Computed values

SnAlAu2 (space group P-6m2) (-1.5% [0001] uniaxial strain) was studied in SCAN, where its calculated VBM–CBM gap equals 0.00 eV.
Within DFT (LDA), PbSiC2 (space group P-4m2) is found to have a calculated VBM–CBM gap of 1.17 eV.
ordered CdS0.25Se0.5Te0.25 (space group Pmm2) was studied in hybrid DFT (HSE06), where its calculated VBM–CBM gap equals 1.16 eV.
Within HSE06@PBE, ordered Mg0.125Cd0.5Zn0.375O (space group Pm) (+1.2% [001] uniaxial strain) is found to have a calculated VBM–CBM gap of 1.78 eV.
Within DFT-PBE, Mo3W2HfN6 (space group P-3m1) is found to have a calculated VBM–CBM gap of 0.00 eV.
Within DFT (r2SCAN), GaSc4YN6 (space group Cmmm) (biaxially strained by +1.6% in the (010) plane, cell otherwise fixed) is found to have a calculated VBM–CBM gap of 0.66 eV.
ordered Mg0.5Cd0.5PbO2 (space group I4mm) (biaxial ε∥ = -0.8%, (001) plane) was studied in rVV10, where its calculated VBM–CBM gap equals 0.24 eV.
Within DFT-PBE, ordered Nb0.8Ta0.2N (space group P-6m2) (+2% [0001] uniaxial strain) is found to have a calculated VBM–CBM gap of 0.00 eV.